Simulation summary

Formula	Symmetry	Method	Remark	Result
S₃Sb₂	C2/m	r²SCAN+rVV10 with HSE06 band edges	-	Fermi-level limit for hole doping measured upward from the top of the valence band 0.40 eV; n-type doping limit below the CBM 0.49 eV
S₂Se₄W₃	P6̄m2	r²SCAN+rVV10 with HSE06 band edges	only lower bounds; The perfect crystal gains by a distortion that a defect or a carrier set off in another calculation, so it is probably unstable at 0 K, and these numbers are for the undistorted form	Fermi-level limit for hole doping measured upward from the top of the valence band -2.43 eV; n-type doping limit below the CBM -1.12 eV
BaRh₂Si₉ (barium rhodium silicide)	C2/c	r²SCAN with HSE06 band edges	-	Fermi-level limit for hole doping measured upward from the top of the valence band -0.46 eV; n-type doping limit below the CBM -0.70 eV
wurtzite TeZn	-	r²SCAN+rVV10 with HSE06 band edges	-	Fermi-level limit for hole doping measured upward from the top of the valence band -0.75 eV; n-type doping limit below the CBM 0.58 eV
BaTe₃ (barium telluride)	P4̄2₁m	r²SCAN+rVV10 with HSE06 band edges	-	Fermi-level limit for hole doping measured upward from the top of the valence band -0.14 eV; n-type doping limit below the CBM 0.25 eV
o'-P2O5	Pnma	r²SCAN+rVV10 with HSE06 band edges	only lower bounds	Fermi-level limit for hole doping measured upward from the top of the valence band 0.97 eV
KNaNdO₅Ta	P4/nmm	r²SCAN with HSE06 band edges	only lower bounds	Fermi-level limit for hole doping measured upward from the top of the valence band 1.12 eV; n-type doping limit below the CBM 0.00 eV
AsAuGe	C2	r²SCAN with HSE06 band edges	-	Fermi-level limit for hole doping measured upward from the top of the valence band -0.04 eV; n-type doping limit below the CBM -0.37 eV
Be(H2PO2)2	P41212	r²SCAN+rVV10 with HSE06 band edges	only lower bounds	Fermi-level limit for hole doping measured upward from the top of the valence band 2.21 eV
C₁₅H₁₈N₂O₂S	P1̄	r²SCAN+rVV10 with HSE06 band edges	-	Fermi-level limit for hole doping measured upward from the top of the valence band 1.41 eV; n-type doping limit below the CBM 0.96 eV
Ag₂B₂S₃Se	C2	r²SCAN with HSE06 band edges	-	Fermi-level limit for hole doping measured upward from the top of the valence band -0.05 eV; n-type doping limit below the CBM 1.75 eV
Cd₂ZnS₃ (cadmium zinc sulfide)	Imm2	r²SCAN with HSE06 band edges	-	Fermi-level limit for hole doping measured upward from the top of the valence band -0.08 eV; n-type doping limit below the CBM -0.64 eV